Calculated properties

[GGA-PBEsol] (0001) surface of GaN with three quarters of the outermost gallium atoms bonded to NH2 and the remainder to NH3, band of the antisymmetric N-H stretch of weakly hydrogen-bonded NH2 bonded to Ga (the higher in wavenumber of 2 such; 3 modes per cell), in-plane cell area of 1.0 nm² (remark: not checked against measurements; the slab has an unscreened polarization field): integrated IR absorption intensity per cell, polarised along the surface normal = 0.3 km/mol